We ran PET-OMAD-S (machine-learned potential) on CsHgIBr2 (P4/mmm) and found that its E$_{f}$ is -1.05 eV atom⁻¹.

When RbNbN$_{2}$ (R$\bar{3}$m, rhombohedral) is calculated with PET-OMat-S (machine-learned potential), the B$_{0}$ is 118 GPa.

When Ba2ZrTiO6 (P4/mmm) (+1.5% shear strain between [001] and [100]) is calculated with PBEsol, the effective mass of electrons is 0.60 m0.

We ran mBJ on ordered InAs$_{0.25}$P$_{0.75}$ (Cc, monoclinic) and found that its effective mass of electrons is 0.09 m0.

We ran PBEsol on Hf2TiN3 (P-3m1) (-4.5% biaxial strain in the (0001) plane, other dimensions held) and found that its DOS within ~0.2 eV of E$_{F}$ is 0.295 states/eV per atom, its energy difference ΔE with respect to the unstrained lattice is 99.35 meV atom⁻¹ and its average in-plane stress (tensile positive) is -36.06 GPa.

When Si$_{2}$GeO$_{6}$ (C2, monoclinic) (biaxially strained by -3% in the (001) plane) is calculated with rigid-ion Morse (force field), the atomic volume is 13.0 Å3/atom.

When Cr$_{4}$NbN$_{5}$ (Immm, orthorhombic) (using the Ti$_{4}$NbN$_{5}$ cell parameters) is calculated with PBEsol, the DOS within ~0.2 eV of E$_{F}$ is 0.545 states/eV per atom, the spin polarization near E$_{F}$ is 40.60 % and the maximum atom-resolved spin moment is 2.588 μB.

When BiNbTe4 (Imma) is calculated with LAK (remark: doubtful: it includes the strain energy of another functional's geometry), the E$_{f}$ is -0.20 eV atom⁻¹.